{"compound": "single Li vacancy on Al₃Li(110) (L12 structure, Al/Li termination)", "system": "top atoms shifted to the lowest form found in the cut's own cell", "method": "r2SCAN + transition-state theory with r2SCAN vibrations", "remark": "this method missed its lab check on pure metals' adatoms; this form of the face wouldn't be stable in equilibrium", "log10 of the defect's own diffusion coefficient in cm²/s at 300 °C (along [001])": -4.5, "log10 of the surface mass-transport diffusivity δD in cm³/s at 100 °C (along [001], stoichiometric crystal)": -21.5, "log10 of the surface mass-transport diffusivity δD in cm³/s at 300 °C (along [001], stoichiometric crystal)": -17.3, "log10 of the surface mass-transport diffusivity δD in cm³/s at 400 °C (along [001], stoichiometric crystal)": -16.1}
{"compound": "CaSi", "space_group": "No. 63", "system": "Si_Ca–V_Ca defect complex", "method": "r2SCAN + transition-state theory with r2SCAN vibrations", "remark": "this method missed its lab check on diffusion in compounds; a lower path may exist; uses lower magnetic states in which it wasn't relaxed", "log10 of the defect's own diffusion coefficient in cm²/s at 300 °C (along c)": -9.8}
{"compound": "Mo₃Al", "space_group": "No. 223", "system": "V_Mo", "method": "PBEsol + transition-state theory with r2SCAN vibrations", "remark": "the same calculation in r2SCAN missed its lab check on diffusion in compounds", "log10 of the defect's own diffusion coefficient in cm²/s at 300 °C": -16.1}
{"compound": "Ni adatom on Si-terminated fluorite NiSi2(111)", "system": "ideal cut, lowest-energy termination", "method": "RPBE + transition-state theory with r2SCAN vibrations", "remark": "the same calculation in r2SCAN missed its lab check on pure metals' adatoms; a lower path may exist; this ideal face wouldn't be stable in equilibrium", "log10 of the defect's own diffusion coefficient in cm²/s at 300 °C": -13.7}
{"compound": "Cu₃Al", "space_group": "No. 59", "system": "Al_Cu–V_Cu defect complex, with the a axis shorter than b", "method": "r2SCAN + transition-state theory with r2SCAN vibrations", "remark": "this method missed its lab check on diffusion in compounds; a lower path may exist", "log10 of the defect's own diffusion coefficient in cm²/s at 300 °C (along a)": -10.7}
{"compound": "AuAl", "space_group": "No. 11", "system": "Alᵢ, cell with β = 92°", "method": "PBEsol + transition-state theory with r2SCAN vibrations", "remark": "the same calculation in r2SCAN missed its lab check on diffusion in compounds; the barrier is too low for transition-state theory; a lower path may exist", "log10 of the defect's own diffusion coefficient in cm²/s at 300 °C (along b)": -4.6}
{"compound": "Si adatom on the Si/Ta-terminated (110) surface of CuAl₂-type Ta₂Si", "system": "ideal cut, lowest-energy termination", "method": "PBEsol + transition-state theory with r2SCAN vibrations", "remark": "the same calculation in r2SCAN missed its lab check on pure metals' adatoms; this ideal face wouldn't be stable in equilibrium", "log10 of the defect's own diffusion coefficient in cm²/s at 300 °C (across [001])": -11.7}
{"compound": "Al vacancy on Al-terminated θ-CuAl2(211)", "system": "ideal cut, lowest-energy termination", "method": "r2SCAN + transition-state theory with r2SCAN vibrations", "remark": "this method missed its lab check on pure metals' adatoms; this ideal face wouldn't be stable in equilibrium", "log10 of the defect's own diffusion coefficient in cm²/s at 300 °C (across [-111])": -6.8, "log10 of the surface mass-transport diffusivity δD in cm³/s at 100 °C (across [-111], stoichiometric crystal)": -22.8, "log10 of the surface mass-transport diffusivity δD in cm³/s at 300 °C (across [-111], stoichiometric crystal)": -18.1, "log10 of the surface mass-transport diffusivity δD in cm³/s at 400 °C (across [-111], stoichiometric crystal)": -16.8}
{"compound": "Ru vacancy on Ru/Si-terminated Pnma Ru2Si(010)", "system": "ideal cut", "method": "PBEsol + transition-state theory with r2SCAN vibrations", "remark": "the same calculation in r2SCAN missed its lab check on pure metals' adatoms; a lower path may exist; this ideal face wouldn't be stable in equilibrium", "log10 of the defect's own diffusion coefficient in cm²/s at 300 °C (along [100])": -15.8, "log10 of the surface mass-transport diffusivity δD in cm³/s at 100 °C (along [100], stoichiometric crystal)": -42.8, "log10 of the surface mass-transport diffusivity δD in cm³/s at 300 °C (along [100], stoichiometric crystal)": -31.3, "log10 of the surface mass-transport diffusivity δD in cm³/s at 400 °C (along [100], stoichiometric crystal)": -28.1}
{"compound": "PdAl", "space_group": "P213", "system": "Pd on Al's site paired with one Al vacancy", "method": "RPBE + transition-state theory with r2SCAN vibrations", "remark": "the same calculation in r2SCAN missed its lab check on diffusion in compounds", "log10 of the defect's own diffusion coefficient in cm²/s at 300 °C": -11.3}
{"compound": "Al vacancy on Al-terminated D023 Al3Zr(112)", "system": "ideal cut, lowest-energy termination", "method": "PBEsol + transition-state theory with r2SCAN vibrations", "remark": "the same calculation in r2SCAN missed its lab check on pure metals' adatoms; a lower path may exist", "log10 of the defect's own diffusion coefficient in cm²/s at 300 °C (across [-110])": -14.9, "log10 of the surface mass-transport diffusivity δD in cm³/s at 100 °C (across [-110], stoichiometric crystal)": -46.7, "log10 of the surface mass-transport diffusivity δD in cm³/s at 300 °C (across [-110], stoichiometric crystal)": -33.6, "log10 of the surface mass-transport diffusivity δD in cm³/s at 400 °C (across [-110], stoichiometric crystal)": -29.9}
{"compound": "Si(ads) on the CrB-type LuSi(001) surface (Lu/Si termination)", "system": "ideal cut", "method": "RPBE + transition-state theory with r2SCAN vibrations", "remark": "the same calculation in r2SCAN missed its lab check on pure metals' adatoms; this ideal face wouldn't be stable in equilibrium", "log10 of the defect's own diffusion coefficient in cm²/s at 300 °C (along [100])": -13.5}
{"compound": "Al surface vacancy on Al-terminated D0_22-Al₃Ta(101)", "system": "ideal cut, lowest-energy termination", "method": "PBEsol + transition-state theory with r2SCAN vibrations", "remark": "the same calculation in r2SCAN missed its lab check on pure metals' adatoms; this ideal face wouldn't be stable in equilibrium", "log10 of the defect's own diffusion coefficient in cm²/s at 300 °C (across [010])": -10.4, "log10 of the surface mass-transport diffusivity δD in cm³/s at 100 °C (across [010], stoichiometric crystal)": -28.7, "log10 of the surface mass-transport diffusivity δD in cm³/s at 300 °C (across [010], stoichiometric crystal)": -22.2, "log10 of the surface mass-transport diffusivity δD in cm³/s at 400 °C (across [010], stoichiometric crystal)": -20.4}
{"compound": "Ni₅Al₃", "space_group": "No. 65", "system": "V_Ni, with the a axis shorter than b", "method": "RPBE + transition-state theory with r2SCAN vibrations", "remark": "the same calculation in r2SCAN missed its lab check on diffusion in compounds", "log10 of the defect's own diffusion coefficient in cm²/s at 300 °C (along a)": -12.3}
{"compound": "homoepitaxial Cu adatom on fcc Cu(331)", "system": "ideal cut", "method": "PBEsol + transition-state theory with r2SCAN vibrations", "remark": "the same calculation in r2SCAN missed its lab check", "log10 of the defect's own diffusion coefficient in cm²/s at 300 °C (along [-110])": -5.9, "log10 of the surface mass-transport diffusivity δD in cm³/s at 100 °C (along [-110])": -20.0, "log10 of the surface mass-transport diffusivity δD in cm³/s at 300 °C (along [-110])": -16.7, "log10 of the surface mass-transport diffusivity δD in cm³/s at 400 °C (along [-110])": -15.7}
{"compound": "Zr₂Si", "space_group": "No. 140", "system": "V_ZrV_Si", "method": "RPBE + transition-state theory with r2SCAN vibrations", "remark": "the same calculation in r2SCAN missed its lab check on diffusion in compounds; its lowest form is 2 × Si vacancy plus Si on Zr's site", "log10 of the defect's own diffusion coefficient in cm²/s at 300 °C (along c)": -9.9}
{"compound": "isolated Al adatom on C15-type Al₂Sc(111) with Al termination", "system": "ideal cut, lowest-energy termination", "method": "r2SCAN + transition-state theory with r2SCAN vibrations", "remark": "this method missed its lab check on pure metals' adatoms; uses lower magnetic states in which it wasn't relaxed", "log10 of the defect's own diffusion coefficient in cm²/s at 300 °C": -10.4, "log10 of the surface mass-transport diffusivity δD in cm³/s at 100 °C (stoichiometric crystal)": -33.3, "log10 of the surface mass-transport diffusivity δD in cm³/s at 300 °C (stoichiometric crystal)": -24.9, "log10 of the surface mass-transport diffusivity δD in cm³/s at 400 °C (stoichiometric crystal)": -22.6}
{"compound": "Pd2Al3", "space_group": "P-3m1", "system": "interstitial Pd", "method": "RPBE + transition-state theory with r2SCAN vibrations", "remark": "the same calculation in r2SCAN missed its lab check on diffusion in compounds", "log10 of the defect's own diffusion coefficient in cm²/s at 300 °C (in the basal plane)": -17.1}
{"compound": "homoepitaxial Al adatom on fcc Al(210)", "system": "ideal cut", "method": "RPBE + transition-state theory with r2SCAN vibrations", "remark": "the same calculation in r2SCAN missed its lab check; this ideal face wouldn't be stable in equilibrium", "log10 of the defect's own diffusion coefficient in cm²/s at 300 °C (across [001])": -7.8}
{"compound": "Ni₂Al₃", "space_group": "No. 164", "system": "Niᵢ", "method": "RPBE + transition-state theory with r2SCAN vibrations", "remark": "the same calculation in r2SCAN missed its lab check on diffusion in compounds; a lower path may exist", "log10 of the defect's own diffusion coefficient in cm²/s at 300 °C (along c)": -38.4}
{"compound": "single Si vacancy on TaSi₂(11-20) (C40 phase, Si/Ta termination)", "system": "ideal cut, lowest-energy termination", "method": "RPBE + transition-state theory with r2SCAN vibrations", "remark": "the same calculation in r2SCAN missed its lab check on pure metals' adatoms; its lowest form is Si vacancy plus Si on Ta's site plus Ta on Si's site; this ideal face wouldn't be stable in equilibrium", "log10 of the defect's own diffusion coefficient in cm²/s at 300 °C (across [001])": -14.4, "log10 of the surface mass-transport diffusivity δD in cm³/s at 100 °C (across [001], stoichiometric crystal)": -44.8, "log10 of the surface mass-transport diffusivity δD in cm³/s at 300 °C (across [001], stoichiometric crystal)": -32.2, "log10 of the surface mass-transport diffusivity δD in cm³/s at 400 °C (across [001], stoichiometric crystal)": -28.7}
{"compound": "aluminum adatom on the aluminum-terminated (110) face of CuAl (C2/m)", "system": "ideal cut, lowest-energy termination, cell with β = 125°", "method": "r2SCAN + transition-state theory with r2SCAN vibrations", "remark": "this method missed its lab check on pure metals' adatoms; this ideal face wouldn't be stable in equilibrium; the path runs obliquely to this direction", "log10 of the defect's own diffusion coefficient in cm²/s at 300 °C (along [1-10])": -7.2}
{"compound": "the Ru vacancy on Al/Ru-terminated Os2Al3-type Ru2Al3(112)", "system": "ideal cut, lowest-energy termination", "method": "RPBE + transition-state theory with r2SCAN vibrations", "remark": "the same calculation in r2SCAN missed its lab check on pure metals' adatoms; a lower path may exist; this ideal face wouldn't be stable in equilibrium; uses lower magnetic states in which it wasn't relaxed", "log10 of the defect's own diffusion coefficient in cm²/s at 300 °C (across [-110])": -30.6}
{"compound": "RhAl", "space_group": "No. 221", "system": "V_RhV_Al", "method": "r2SCAN + transition-state theory with r2SCAN vibrations", "remark": "this method missed its lab check on diffusion in compounds", "log10 of the defect's own diffusion coefficient in cm²/s at 300 °C": -20.1}
{"compound": "Cu2Al3", "space_group": "P-3m1", "system": "Cu vacancy", "method": "RPBE + transition-state theory with r2SCAN vibrations", "remark": "the same calculation in r2SCAN missed its lab check on diffusion in compounds; a lower path may exist", "log10 of the defect's own diffusion coefficient in cm²/s at 300 °C (along c)": -13.1}
{"compound": "single Lu vacancy on Al₃Lu(100) (L12 structure, Al/Lu termination)", "system": "ideal cut, lowest-energy termination", "method": "PBEsol + transition-state theory with r2SCAN vibrations", "remark": "the same calculation in r2SCAN missed its lab check on pure metals' adatoms; an unusually large prefactor, for which the harmonic approximation is untested", "log10 of the defect's own diffusion coefficient in cm²/s at 300 °C": -19.6, "log10 of the surface mass-transport diffusivity δD in cm³/s at 100 °C (stoichiometric crystal)": -45.9, "log10 of the surface mass-transport diffusivity δD in cm³/s at 300 °C (stoichiometric crystal)": -32.3, "log10 of the surface mass-transport diffusivity δD in cm³/s at 400 °C (stoichiometric crystal)": -28.5}
{"compound": "Al₅W", "space_group": "No. 182", "system": "Al_W–V_W defect complex", "method": "r2SCAN + transition-state theory with r2SCAN vibrations", "remark": "this method missed its lab check on diffusion in compounds; its lowest form is Al vacancy plus 2 × Al on W's site; uses lower magnetic states in which it wasn't relaxed", "log10 of the defect's own diffusion coefficient in cm²/s at 300 °C (in the basal plane)": -41.0}
{"compound": "TiSi₂", "space_group": "No. 70", "system": "Siᵢ, with a the shortest axis and c the longest", "method": "r2SCAN + transition-state theory with r2SCAN vibrations", "remark": "this method missed its lab check on diffusion in compounds; the barrier is too low for transition-state theory", "log10 of the defect's own diffusion coefficient in cm²/s at 300 °C (along a)": -3.3}
{"compound": "vacant Ni site at the Si-terminated (011) facet of NiSi (structure type MnP)", "system": "ideal cut, lowest-energy termination", "method": "r2SCAN + transition-state theory with r2SCAN vibrations", "remark": "this method missed its lab check on pure metals' adatoms; a lower path may exist; may not be converged with the cell's size", "log10 of the defect's own diffusion coefficient in cm²/s at 300 °C (across [100])": -12.1, "log10 of the surface mass-transport diffusivity δD in cm³/s at 100 °C (across [100], stoichiometric crystal)": -34.7, "log10 of the surface mass-transport diffusivity δD in cm³/s at 300 °C (across [100], stoichiometric crystal)": -25.7, "log10 of the surface mass-transport diffusivity δD in cm³/s at 400 °C (across [100], stoichiometric crystal)": -23.2}
{"compound": "ScSi", "space_group": "No. 63", "system": "V_Si", "method": "r2SCAN + transition-state theory with r2SCAN vibrations", "remark": "this method missed its lab check on diffusion in compounds; a lower path may exist", "log10 of the defect's own diffusion coefficient in cm²/s at 300 °C (along b)": -35.0}
{"compound": "Al₂Ti", "space_group": "No. 65", "system": "Ti_Al–V_Al defect complex, with the a axis shorter than b", "method": "PBEsol + transition-state theory with r2SCAN vibrations", "remark": "the same calculation in r2SCAN missed its lab check on diffusion in compounds", "log10 of the defect's own diffusion coefficient in cm²/s at 300 °C (along c)": -13.7}
{"compound": "Al₃Nb", "space_group": "No. 139", "system": "Nb_Al–V_Al defect complex, D022 structure", "method": "RPBE + transition-state theory with r2SCAN vibrations", "remark": "the same calculation in r2SCAN missed its lab check on diffusion in compounds; uses lower magnetic states in which it wasn't relaxed", "log10 of the defect's own diffusion coefficient in cm²/s at 300 °C (in the basal plane)": -13.9}